Crystal	System	Theory	Remark	⟨E$_{seg}$⟩ per solute atom (from its most stable bulk MoSi$_2$ site, negative if bound) [eV]
O at the asymmetric 60° grain boundary (-9 3 4)/(-5 -1 20) in C11b MoSi2	putative ground state, 3.32 solutes/nm²	RPBE	not checked against measurements; the solute changed the boundary's structure; a lower structure may exist	-3.18